TiZrBa2O6 [Fm-3m], -1% [111] uniaxial strain
functional: r2SCAN meta-GGA
remark: doubtful
directional harmonic mean hole mass ⟨1/m_h*⟩⁻¹: 1.251 mₑ